tantalum tungsten nitride (TaWN) (space group P3m1), (3+3) SL by PET-OMat-S (machine-learned potential) -> shear modulus (Hill average) 53.59 GPa, Young's modulus (Hill average) 151.2 GPa
GaAlIn₂P₂As₂ (space group Pm), (1+1) SL by GGA-PBEsol -> calculated band gap 0.3 eV
Al₂GeI₂, atomically thin sheet by LDA -> work function 4.8 eV
WSSe, atomically thin sheet, bilayer, 180° twist, Se on top of S by PBE+D3(BJ) (remark: doubtful) -> electron affinity 4.7 eV
chromium disulfide (CrS₂) (space group I4̄2d) by LDA (remark: doubtful: the average over energy may be far from the value at the Fermi level itself, and can even change the other way) -> density of states within about 0.4 eV of the Fermi level 0.557 states/eV per atom, spin polarisation near the Fermi level 44.26 %
intermetallic MnFeNi₂ (space group I4/mmm) by r²SCAN -> density of states within about 0.4 eV of the Fermi level 0.616 states/eV per atom, spin polarisation near the Fermi level -54.58 %, largest spin moment on one atom 3.663 μB
perovskite cesium cadmium fluoride by PET-MAD-S 1.6 (machine-learned potential) -> formation energy -2.8 eV per atom
BaSrPt2As2 (space group P-6m2), 4 + 4 superlattice by PET-OMAD-S (machine-learned potential) -> volume 24 Å³ per atom
GaInAsP (space group P4̄m2), (2+2) SL by GFN1-xTB (tight binding) -> volume 25 Å³ per atom
TcNi (space group P4/mmm), 1 + 1 superlattice by GGA-PBE -> resistivity times mean free path, ρλ (along c) 5.009 10⁻¹⁶ Ω m²
hafnium zirconium niobium nitride (HfZrNbN₃) (space group P3m1) by GGA-PBE -> volume 12 Å³ per atom
GeSb2STe3, sheet, two layers, parallel, Te over Sb by rev-vdW-DF2 (remark: doubtful: the k-mesh, or the interpolation on it, may be too coarse) -> work function 4.4 eV